rigid-ion Morse (force field) run on BaGeO3 (barium germanate) (space group P6_3mc) (remark: doubtful) finished: polycrystalline shear modulus in the Voigt-Reuss-Hill approximation = 21.37 GPa, aggregate Young's modulus Y (VRH) = 58.70 GPa, elastic modulus C11 = 118.5 GPa, elastic modulus C12 = 49.14 GPa, elastic modulus C13 = 13.53 GPa, elastic modulus C33 = 353.0 GPa
MACE-MPA-0 (machine-learned potential) run on Sr2AlBiO6 (space group P4/mmm) finished: polycrystalline shear modulus in the Voigt-Reuss-Hill approximation = 83.92 GPa, aggregate Young's modulus Y (VRH) = 206.3 GPa, elastic modulus C11 = 249.8 GPa, elastic modulus C12 = 56.63 GPa, elastic modulus C13 = 69.34 GPa, elastic modulus C33 = 252.6 GPa
MACE-MPA-0 (machine-learned potential) run on AgNi (space group P3m1) finished: polycrystalline shear modulus in the Voigt-Reuss-Hill approximation = 39.68 GPa, aggregate Young's modulus Y (VRH) = 106.7 GPa, elastic modulus C11 = 189.0 GPa, elastic modulus C12 = 103.5 GPa, elastic modulus C13 = 66.62 GPa, elastic modulus C33 = 185.2 GPa
MACE-MPA-0 (machine-learned potential) run on Li8SnO6 (octalithium stannate) (space group P6_3cm) finished: polycrystalline shear modulus in the Voigt-Reuss-Hill approximation = 42.57 GPa, aggregate Young's modulus Y (VRH) = 106.8 GPa, elastic modulus C11 = 127.8 GPa, elastic modulus C12 = 52.40 GPa, elastic modulus C13 = 44.64 GPa, elastic modulus C33 = 115.8 GPa
PET-OMat-S (machine-learned potential) run on Ta6AlSiC4 (space group P-6m2) finished: polycrystalline shear modulus in the Voigt-Reuss-Hill approximation = 137.5 GPa, aggregate Young's modulus Y (VRH) = 344.5 GPa, elastic modulus C11 = 385.3 GPa, elastic modulus C12 = 135.7 GPa, elastic modulus C13 = 166.7 GPa, elastic modulus C33 = 381.6 GPa
MACE-MPA-0 (machine-learned potential) run on RhCoCuAl (space group F-43m) finished: polycrystalline shear modulus in the Voigt-Reuss-Hill approximation = 66.91 GPa, aggregate Young's modulus Y (VRH) = 178.1 GPa, elastic modulus C11 = 219.2 GPa, elastic modulus C12 = 154.1 GPa, elastic modulus C44 = 108.0 GPa, VRH Poisson's ratio = 0.331
r2SCAN meta-GGA run on antiperovskite Sc3InC finished: polycrystalline shear modulus in the Voigt-Reuss-Hill approximation = 88.59 GPa, aggregate Young's modulus Y (VRH) = 206.8 GPa, elastic modulus C11 = 225.4 GPa, elastic modulus C12 = 42.46 GPa, elastic modulus C44 = 86.70 GPa, VRH Poisson's ratio = 0.167
EAM (force field) run on CoPd2Fe (space group P4/mmm) finished: polycrystalline shear modulus in the Voigt-Reuss-Hill approximation = 58.91 GPa, aggregate Young's modulus Y (VRH) = 159.9 GPa, elastic modulus C11 = 236.4 GPa, elastic modulus C12 = 159.7 GPa, elastic modulus C13 = 167.1 GPa, elastic modulus C33 = 217.0 GPa
PBE+D3(BJ) run on Cs2HgSe (space group Fm-3m) finished: polycrystalline shear modulus in the Voigt-Reuss-Hill approximation = 7.96 GPa, aggregate Young's modulus Y (VRH) = 20.27 GPa, elastic modulus C11 = 20.93 GPa, elastic modulus C12 = 11.93 GPa, elastic modulus C44 = 11.65 GPa
r2SCAN+D3(BJ) run on InBN2 (space group P-4m2) finished: polycrystalline shear modulus in the Voigt-Reuss-Hill approximation = 115.5 GPa, aggregate Young's modulus Y (VRH) = 296.1 GPa, elastic modulus C11 = 405.5 GPa, elastic modulus C12 = 79.36 GPa, elastic modulus C13 = 158.6 GPa
SevenNet-l3i5 (machine-learned potential) run on ordered MgSn0.5Ge0.5O3 (space group R3) finished: polycrystalline shear modulus in the Voigt-Reuss-Hill approximation = 79.02 GPa, aggregate Young's modulus Y (VRH) = 201.7 GPa, elastic modulus C11 = 296.1 GPa, elastic modulus C12 = 122.7 GPa, elastic modulus C13 = 74.32 GPa, elastic modulus C33 = 236.2 GPa
rigid-ion Morse (force field) run on LiNbO3-type manganese metastannate (remark: not the ground state) finished: polycrystalline shear modulus in the Voigt-Reuss-Hill approximation = 90.33 GPa, aggregate Young's modulus Y (VRH) = 229.5 GPa, elastic modulus C11 = 285.6 GPa, elastic modulus C12 = 104.6 GPa, elastic modulus C13 = 114.8 GPa, elastic modulus C33 = 258.6 GPa
DFT-LDA run on Nb4C3N (space group Pm-3m) finished: polycrystalline shear modulus in the Voigt-Reuss-Hill approximation = 211.6 GPa, aggregate Young's modulus Y (VRH) = 524.2 GPa, elastic modulus C11 = 744.4 GPa, elastic modulus C12 = 128.8 GPa, elastic modulus C44 = 164.1 GPa
PET-OMat-S (machine-learned potential) run on ZnB2CGe (space group Pmn2_1) finished: polycrystalline shear modulus in the Voigt-Reuss-Hill approximation = 52.50 GPa, aggregate Young's modulus Y (VRH) = 133.3 GPa
SevenNet-0 (machine-learned potential) run on ZnSnO3 (space group R32) finished: polycrystalline shear modulus in the Voigt-Reuss-Hill approximation = 40.39 GPa, aggregate Young's modulus Y (VRH) = 111.4 GPa, elastic modulus C11 = 234.9 GPa, elastic modulus C12 = 144.2 GPa, elastic modulus C13 = 102.5 GPa, elastic modulus C33 = 220.1 GPa
MACE-MPA-0 (machine-learned potential) run on MnCuZnAl (space group P4mm) finished: polycrystalline shear modulus in the Voigt-Reuss-Hill approximation = 51.63 GPa, aggregate Young's modulus Y (VRH) = 135.4 GPa, elastic modulus C11 = 199.0 GPa, elastic modulus C12 = 54.02 GPa, elastic modulus C13 = 109.9 GPa, elastic modulus C33 = 134.6 GPa